DFT results

At the r2SCAN+rVV10 level, the reaction Si-N + H2 → Si-H + H-N of one molecule with one Si-N bond in a-SiCN:H with 39 at.% H (modeled as Si36N22C28H54) (at one 1.77 Å bond picked as typical, with the attacked Si bonded to 1 N and 3 C, and the leaving N to 3 Si at angles of 113° and 119° to the bond, before the molecule comes) (remark: the glass is a bond-switching model) shows a Bader effective charge of the Si being attacked of 2.87 e and a partial charge (Bader) on the leaving N of -2.33 e. At the r2SCAN+rVV10 level, the reaction Si-O + HBr → Si-Br + H-O of one molecule with one Si-O bond in porous OSG (SiCOH) with CH3/Si = 2/3 (Si27C18O45H54 cell) (local environment of one typical 1.62 Å bond before the molecule approaches: 4 O around the attacked Si, 2 Si around the departing O, with a 141° bond angle at the latter) (remark: the glass is a bond-switching model) shows a Bader effective charge of the Si being attacked of 3.27 e and a partial charge (Bader) on the leaving O of -1.64 e. According to r2SCAN+rVV10, the reaction Si-N + NH3 → Si-NH2 + H-N of one molecule with one Si-N bond in amorphous SiBCN with 8 at.% H (Si28B24N54C8H10 model) (at one 1.71 Å bond picked for a low transition state, with the attacked Si bonded to 2 N and 1 C, and the leaving N to 3 Si at angles of 112° and 114° to the bond, at the transition state) (remark: the glass is a bond-switching model; the attacked bond doesn't fully break) has a Bader effective charge of the Si being attacked of 2.94 e, a partial charge (Bader) on the leaving N of -2.14 e, a net Bader charge on the reacting molecule's N of -1.56 e and a net Bader charge on the transferring H of 0.47 e.